Compound, Space group, Functional, Calculated energy difference ΔE (absorption onset minus band gap) [eV], Energy at which direct absorption first reaches 10 per micrometre [eV], α_direct at λ = 589 nm [per μm], Photovoltaic efficiency limit of a 0.5 μm film from direct optical transitions [%]
Ba3CeRe2N8, "P-3m1, trigonal", r2SCAN shifted to the HSE06 gap, 0.14, 2.54, 0.00, 12.7
GaCrV2O6, "R3, rhombohedral", r2SCAN+U shifted to the HSE06 gap, 0.05, 3.05, 0.00, 8.9